compound	symmetry	case	functional	remark	result
additional F atom in a-W4N	-	mean over cells, no tunneling	RPBE + harmonic transition-state theory on rescaled r²SCAN geometries and vibrations	not checked against measurements; a most stable site has a host atom moved to another place, and a lower one may have been missed; an unconverged hop may be higher; the glass itself settled at a site, which makes this unsure; a cell of the glass isn't fully settled; the settled glass's own saddles weren't calculated, which makes the barrier unsure; for H in metallic glasses such barriers are mostly above the measured ones; a learned potential made the glass; may be off by several orders of magnitude	log₁₀[D(25 °C)/(m²/s)] -46.4; log₁₀[D(100 °C)/(m²/s)] -38.4; log₁₀[D(400 °C)/(m²/s)] -24.2
N1 W1	Pm-3m	He hopping between interstitial positions	RPBE + harmonic transition-state theory on rescaled r²SCAN geometries and vibrations	not checked against measurements; one saddle of the network is mostly a move of host atoms, with an assumed prefactor; a lower path may have been missed	log10 diffusivity (m²/s, T = 100 °C) -69.9; log10 diffusivity (m²/s, T = 400 °C) -41.2; log10 diffusivity (m²/s, T = 800 °C) -27.9; apparent activation energy of the diffusion coefficient at 400 °C 4.77 eV; common logarithm of the diffusion frequency factor D₀ in m²/s at 400 °C -5.5
N1 Nb1	P-6m2	Cl hopping between interstitial positions, at rest Cl takes a site of N and pushes that atom out, in the fastest direction, along [001]	PBEsol + harmonic transition-state theory on rescaled r²SCAN geometries and vibrations	not checked against measurements; the small cell strains the interstitial, raising its energy; the small cell strains the saddle, raising its energy; a lower path may have been missed; most of the impurity would be trapped at vacancies, so a measured diffusivity would be lower; reaching this path from the most stable site may cost more	log10 diffusivity (m²/s, T = 100 °C) -51.0; log10 diffusivity (m²/s, T = 400 °C) -31.3; log10 diffusivity (m²/s, T = 800 °C) -22.1; apparent activation energy of the diffusion coefficient at 400 °C 3.28 eV; common logarithm of the diffusion frequency factor D₀ in m²/s at 400 °C -6.7
Ni2 Si1	Pnma	B hopping between interstitial positions, in the fastest direction, along [010]	PBEsol + harmonic transition-state theory on rescaled r²SCAN geometries and vibrations	not checked against measurements; most of the impurity would be trapped at vacancies, so a measured diffusivity would be lower; reaching this path from the most stable site may cost more	log10 diffusivity (m²/s, T = 100 °C) -14.2; log10 diffusivity (m²/s, T = 400 °C) -10.9; log10 diffusivity (m²/s, T = 800 °C) -9.3; apparent activation energy of the diffusion coefficient at 400 °C 0.55 eV; common logarithm of the diffusion frequency factor D₀ in m²/s at 400 °C -6.7
Al3 Ni2	P-3m1	C hopping between interstitial positions, in the fastest direction, within the (001) plane	PBEsol + harmonic transition-state theory on rescaled r²SCAN geometries and vibrations	not checked against measurements	log10 diffusivity (m²/s, T = 400 °C) -10.0; log10 diffusivity (m²/s, T = 800 °C) -8.9; common logarithm of the diffusion frequency factor D₀ in m²/s at 400 °C -7.0
Si2 Ta1	P6_222	B hopping between interstitial positions, in the fastest direction, within the (001) plane	PBEsol + harmonic transition-state theory on rescaled r²SCAN geometries and vibrations	not checked against measurements; most of the impurity would be trapped at vacancies, so a measured diffusivity would be lower	log10 diffusivity (m²/s, T = 100 °C) -32.6; log10 diffusivity (m²/s, T = 400 °C) -20.6; log10 diffusivity (m²/s, T = 800 °C) -15.0; apparent activation energy of the diffusion coefficient at 400 °C 1.99 eV; common logarithm of the diffusion frequency factor D₀ in m²/s at 400 °C -5.7
NbAl3	I4/mmm	B migration by the interstitial mechanism, in the slowest direction, nearly isotropic	RPBE + harmonic transition-state theory on rescaled r²SCAN geometries and vibrations	not checked against measurements	log10 diffusivity (m²/s, T = 100 °C) -35.2; log10 diffusivity (m²/s, T = 400 °C) -21.8; log10 diffusivity (m²/s, T = 800 °C) -15.7; apparent activation energy of the diffusion coefficient at 400 °C 2.17 eV; common logarithm of the diffusion frequency factor D₀ in m²/s at 400 °C -5.6
N1 Ta1	P-6m2	I hopping between interstitial positions, at rest I takes a site of N and pushes that atom out, in the slowest direction, along [001]	r²SCAN + harmonic transition-state theory	not checked against measurements; the small cell strains the interstitial, raising its energy; the small cell strains the saddle, raising its energy; one saddle of the network is mostly a move of host atoms, with an assumed prefactor; a lower path may have been missed; most of the impurity would be trapped at vacancies, so a measured diffusivity would be lower	log10 diffusivity (m²/s, T = 100 °C) -103.6; log10 diffusivity (m²/s, T = 400 °C) -60.6; log10 diffusivity (m²/s, T = 800 °C) -40.6; apparent activation energy of the diffusion coefficient at 400 °C 7.15 eV; common logarithm of the diffusion frequency factor D₀ in m²/s at 400 °C -7.1
MoP	P-6m2	Cl migration by the interstitial mechanism, on the way Cl takes a site of P and pushes that atom out, in the fastest direction, along [001]	PBEsol + harmonic transition-state theory on rescaled r²SCAN geometries and vibrations	not checked against measurements; the small cell strains the saddle, raising its energy; one saddle of the network is mostly a move of host atoms, with an assumed prefactor; most of the impurity would be trapped at vacancies, so a measured diffusivity would be lower; reaching this path from the most stable site may cost more	log10 diffusivity (m²/s, T = 100 °C) -39.8; log10 diffusivity (m²/s, T = 400 °C) -24.5; log10 diffusivity (m²/s, T = 800 °C) -17.4; apparent activation energy of the diffusion coefficient at 400 °C 2.55 eV; common logarithm of the diffusion frequency factor D₀ in m²/s at 400 °C -5.5
Mo3Si	Pm-3n	S migration by the interstitial mechanism	PBEsol + harmonic transition-state theory on rescaled r²SCAN geometries and vibrations	not checked against measurements; most of the impurity would be trapped at vacancies, so a measured diffusivity would be lower	log10 diffusivity (m²/s, T = 100 °C) -10.6; log10 diffusivity (m²/s, T = 400 °C) -8.8; log10 diffusivity (m²/s, T = 800 °C) -8.0; apparent activation energy of the diffusion coefficient at 400 °C 0.30 eV; common logarithm of the diffusion frequency factor D₀ in m²/s at 400 °C -6.6
Al3 Ru2	I4/mmm	B hopping between interstitial positions, in the slowest direction, along [001]	RPBE + harmonic transition-state theory on rescaled r²SCAN geometries and vibrations	not checked against measurements	log10 diffusivity (m²/s, T = 100 °C) -32.1; log10 diffusivity (m²/s, T = 400 °C) -20.2; log10 diffusivity (m²/s, T = 800 °C) -14.7; apparent activation energy of the diffusion coefficient at 400 °C 1.98 eV; common logarithm of the diffusion frequency factor D₀ in m²/s at 400 °C -5.5
additional C atom in a-Ir45Ta55	-	mean over cells, no tunneling	PBEsol + harmonic transition-state theory on rescaled r²SCAN geometries and vibrations	not checked against measurements; for H in metallic glasses such barriers are mostly above the measured ones; a learned potential made the glass; may be off by several orders of magnitude	log₁₀[D(25 °C)/(m²/s)] -52.1; log₁₀[D(100 °C)/(m²/s)] -43.0; log₁₀[D(400 °C)/(m²/s)] -26.7